Calculations on the reaction Rh(CH3C(O)CC(CH3)O)(acac)* → Rh(acac)* + CH3C(O)CC(CH3)O* on Al/Rh-terminated RhAl(110) (acac: acetylacetonate) with harmonic transition-state theory on RPBE//rev-vdW-DF2 (remark: the barrier may be too low, as DFT didn't follow the whole path) yield a decadic logarithm of the forward rate coefficient in s⁻¹ at 200 °C of 6.6, a decadic logarithm of the forward rate coefficient in s⁻¹ at 300 °C of 7.9, a decadic logarithm of the forward rate coefficient in s⁻¹ at 400 °C of 8.7 and a log10(k_rev/s⁻¹) at 300 °C, per site at unit coverages of 7.3.

Calculations on a substitutional Sn impurity at the Ga site (SnGa) in zinc blende gallium arsenide (q = +1, defect density 1×10²⁰ cm⁻³, without phonon-carrier scattering) with r2SCAN + T-matrix and Boltzmann transport (remark: this method missed its lab check on dopants that give free carriers) yield an average mass-only phonon-defect scattering rate at 0.5 THz of 0.0057 ns⁻¹, an average mass-only phonon-defect scattering rate at 1 THz of 0.13 ns⁻¹, an average mass-only phonon-defect scattering rate at 1.5 THz of 1.4 ns⁻¹, an average mass-only phonon-defect scattering rate at 2 THz of 14 ns⁻¹, an average mass-only phonon-defect scattering rate at 3 THz of 10 ns⁻¹ and an average mass-only phonon-defect scattering rate at 4 THz of 2.3 ns⁻¹.

With r2SCAN+rVV10, we obtain for the etch step (*N)3Si(NH2) + HF(g) + H2O(g) → (*N)2SiF(NH2) + *NH + H2O(g) (HF breaking the Si-N back bond, with H2O as the proton's relay) on amorphous Si3N4 with 4.3 NH2 and 4.3 NH per nm² (at the Si that starts bonded to N at 1.73, N at 1.73, N at 1.79 and N at 1.79 Å, whose 1.79 Å bond breaks, 1.16 nm² cell) (remark: one patch of a glass that a learned potential made; one site of one small amorphous model; the surface is metastable, as it has a lower form) a zero-point contribution to the activation barrier measured from the adsorbed reactant of 0.03 eV, a ZPE correction to ETS (referenced to the separated reactants) of 0.21 eV and a zero-point vibrational energy (ZPVE) correction to the coadsorption energy of the two unreacted molecules of 0.19 eV.

Calculations on anatase TiO2 with 1 Y for Ti and 1 P for Ti in 8 formula units (lowest arrangement found, stress-free, space group Cm) with DD-PBE0 on r2SCAN+rVV10 geometries (remark: not checked against measurements; the anatase cell is partly reconstructed) yield a computed VBM–CBM gap of 3.84 eV.

With optB88-vdW//rev-vdW-DF2, we obtain for the reaction CH3C(O)2CHC(CH3)O* → CH3C(CH)O* + CH3C(O)O* on Ir(211) (remark: the same calculation in rev-vdW-DF2 missed its lab check) an activation energy from the adsorbed reactant of 0.22 eV.

Calculations on Zr5Sn3 (P6_3/mcm) (r2SCAN-optimized geometry) with HSE06 yield a (ρ₀λ)_a, constant mean free path of 37.1 ×10⁻¹⁶ Ω m², a (ρ₀λ)_c, constant mean free path of 22.4 ×10⁻¹⁶ Ω m² and a product of bulk resistivity and electron mean free path ρ0λ (constant λ, conductivity averaged over directions) of 30.4 ×10⁻¹⁶ Ω m².

With r2SCAN+rVV10, we obtain for a C atom (in C6H17N2OZr; bonded to 3 H and N; C-N 1.45 Å) of the adsorbed product of the step O-Zr(NEtMe)3* + H2O → O-Zr(NEtMe)2(OH)* + HNEtMe (earlier: Zr(NEtMe)4 binds at O-H and loses NEtMe as HNEtMe) on hydroxylated α-cristobalite SiO2(101) (single silanols, 4.9 OH/nm²) (adsorbate coverage of 0.61 per nm²) (remark: the product may have lower forms) a carbon–hydrogen bond length of 1.10 Å and a perpendicular height above the outermost heavy atom of the adsorbate-free substrate of 3.2 Å.

With r2SCAN+rVV10, we obtain for H2O2 adsorbed on hydroxylated rutile SnO2(110), with 4.7 terminal OH and 4.7 bridging OH per nm² (coverage 0.78 per nm², intact) an adsorbate net charge from Bader analysis of -0.02 e and an adsorbate-induced shift of the vacuum level of 0.49 eV.

With PBEsol ΔSCF on HSE06 geometries, we obtain for an O atom (bonded to 1 Si at 1.65 Å and 2 Hf at 2.20 to 2.22 Å; 0.4 Å into the amorphous SiO2 from the interface) in a stack of amorphous HfO2 on amorphous SiO2 (model 2) (remark: atoms' shifts narrowly missed their lab check; one small model of the interface; includes this model's interface dipole) an O 1s core-level shift with respect to the mean binding energy in the a-HfO2 interior of 0.77 eV, an O 1s BE shift due to initial-state effects, relative to the average BE inside the a-HfO2 layer of 0.13 eV and a final-state contribution to the O 1s core-level shift relative to the mean line inside the amorphous HfO2 of 0.64 eV.

Calculations on N-doped SiGe (F-43m, 2.2×10²⁰ cm⁻³, 0.926% of Si sites substituted) (ordered alloy, neutral dopants in a periodic supercell, undoped r2SCAN lattice parameters, without SOC) with LAK on r2SCAN geometries (remark: not checked against measurements) yield a doping-induced shift of the lowest sublevel of the split Ec (minority spin, ↓) of 0.000 eV, a spectral weight of the lowest level of the split conduction band edge (minority spin) of 49 %, a doping-induced conduction-band-edge shift ΔEc for the second-lowest split component (minority spin) of 0.044 eV and a minority-spin spectral weight of the second-lowest level of the split conduction band edge of 44 %.

With r2SCAN, we obtain for interstitial H in amorphous In-Ga-Zn oxide (In:Ga:Zn = 1:1:2) (charge +1, as a hydroxyl whose O is bonded to Zn at 1.90 Å, Zn at 2.07 Å, In at 2.34 Å, with the next O 1.57 Å from H) (remark: a learned potential made the glass; this method's wavenumbers just missed their lab check) a harmonic wavenumber of the O–H stretching mode of 2767 cm⁻¹, an O–H bond distance of 1.013 Å and a QTAIM charge of H of 0.63 e.

Calculations on an ordered monolayer of the phosphonic acid C2H7O3P (R-PO(OH)2 → RPO3H* + ½ H2, R = ethyl) on bare W(110) (3.54 molecules per nm², 1 per cell) with rev-vdW-DF2 (remark: not checked against measurements) yield an average reaction energy per adsorbate (uncoated surface and gas as reference, negative = favourable) of -2.81 eV, an areal reaction energy ΔE/A (uncoated surface and gas as reference, ΔE < 0 favorable) of -10.0 eV/nm² and a WF of the uncoated surface of 5.06 eV.

Calculations on the aqueous cleavage of the Si-N bond of SiF3-NHSiH3 (a cluster model of silicon nitride) by water (helped by NH4⁺) (microsolvated by 3 extra waters, 1 mol/L etchant, associative route) with PBE0-D3(BJ)/SMD//B3LYP-D4 (remark: this method missed its lab check; no saddle was found, so a constrained structure stands in for it) yield a Gibbs free energy change at 25 °C on going from the separated reactants to transition state 4 (breaking of the Si-N bond) of 4.0 kJ mol⁻¹.

With LDA, we obtain for polar orthorhombic Hf0.5Zr0.5O2 (No. 29) with 3.12% of the anions replaced by N and 1.56% of the O sites vacant to balance charge (fully relaxed, single Hf16Zr16O61N2 SQS) (remark: not checked against measurements) an isotropic aggregate bulk modulus, (KV + KR)/2 of 234 GPa and a GH of 110 GPa.

With CCSD(T)//ωB97X-D3(BJ), we obtain for the gas-phase oxidative addition Pt(CH3)2 + SiH4 → PtH(SiH3)(CH3)2 (remark: the same calculation in ωB97M-V missed its lab check on transition metals' reaction enthalpies; a species has a lower, rearranged form; the bond is only partly broken in the product) an enthalpy of reaction at 298 K of -89.6 kJ mol⁻¹.

With ωB97M-V/C-PCM//B3LYP-D4, we obtain for the aqueous oxidation of the Si-H bond of SiH(SiH3)2-H (a cluster model of silicon) by H2O2 with F⁻ (3 further explicit waters, etchant at 1 mol/L, its parts already together, multistep oxidation) (remark: this method missed its lab check; the change with temperature is unreliable) a log10(k_Eyring/s⁻¹) per bond at 80 °C with 1 mol/L pre-associated etchant of -7.1.